Calculated properties

r2SCAN+U run on InCo8B15O32 (P1) finished: total magnetic moment per atom = 0.0 Bohr magnetons per atom